| compound | system | method | remark | segregation energy from a substitutional site in bulk Rh (negative if bound) (most stable site) [eV] |
|---|---|---|---|---|
| Ge at the Σ3 (112)[1-10] symmetric tilt grain boundary in fcc Rh | one solute atom per 0.71 nm² | PBEsol | the same calculation in r2SCAN missed its lab check | -0.35 |
| Ge at the Rh(111)/TiN(111) coincidence interface with N-terminated TiN | one impurity atom per 1.00 nm², near-coincidence match of 16:13 surface cells, in-plane rotation 13.9°, misfit accommodated by straining TiN -0.4% and -0.4% | RPBE | not checked against measurements; an idealized interface, with no sites tried inside the TiN | -0.19 |